crystal	space group	case	method	remark	result
IrCoCuAl3	P4mm	neutral Co-on-Al antisite (next to 6 Al, 4 Co and 4 Ir), 24-atom cell	PBEsol	-	density of states N(E) averaged over approximately E_F ± 0.4 eV 0.442 states/eV per atom; spin polarization around the Fermi energy -30.83 %; maximum site-projected spin moment 1.570 μB
CoTiSi	Pnma	-	r2SCAN	-	density of states N(E) averaged over approximately E_F ± 0.4 eV 0.714 states/eV per atom
ZrCl3	P6_3/mcm	-	rev-vdW-DF2	doubtful	density of states N(E) averaged over approximately E_F ± 0.4 eV 0.710 states/eV per atom
β-Nb2N	P-31m	neutral N vacancy defect (site 1 of 2), simulation box of 27 atoms	PBEsol	-	density of states N(E) averaged over approximately E_F ± 0.4 eV 0.522 states/eV per atom
MoW2GeSi5	P1	Al dopant on a Ge site, on 1 of 4 sublattice sites	PBEsol	-	density of states N(E) averaged over approximately E_F ± 0.4 eV 0.164 states/eV per atom
CoFe7	Im-3m	-	PBE	-	density of states N(E) averaged over approximately E_F ± 0.4 eV 0.743 states/eV per atom; spin polarization around the Fermi energy 7.76 %; maximum site-projected spin moment 2.522 μB
WNbTaP3	P3m1	neutral Nb-on-Ta antisite defect, simulation box of 24 atoms	PBE	-	density of states N(E) averaged over approximately E_F ± 0.4 eV 0.346 states/eV per atom
Al2La2I	P6_3/mmc	neutral I vacancy defect, simulation box of 40 atoms	r2SCAN+D3(BJ)-ATM	-	density of states N(E) averaged over approximately E_F ± 0.4 eV 0.480 states/eV per atom
TaN	P6_3/mmc	P dopant on a N site, on 1 of 18 sublattice sites	LDA	-	density of states N(E) averaged over approximately E_F ± 0.4 eV 0.186 states/eV per atom
In2GaTe3	P-3m1	neutral H interstitial, 24-atom cell	PBE	-	density of states N(E) averaged over approximately E_F ± 0.4 eV 0.413 states/eV per atom
Ir3LaB2	P6/mmm	-	r2SCAN	-	density of states N(E) averaged over approximately E_F ± 0.4 eV 0.352 states/eV per atom
Pd2BaAs2	P4/mmm	-	r2SCAN	doubtful	density of states N(E) averaged over approximately E_F ± 0.4 eV 0.365 states/eV per atom